Simulation summary

compound  case  theory  remark  a_iso(¹¹B) [MHz]  b(¹¹B) (A∥ = a + 2b) [MHz]
hexagonal BN  boron-site magnesium (Mg_B), at the measured lattice, charge +1, spin 1, about C3v symmetry, nucleus: B with 3 N at 1.44 Å, 3.75 Å from the atom with the most spin, mean of 6 alike  hybrid DFT (HSE06)  in a test radical the isotropic part was over 25% off the all-electron value  1.42  0.48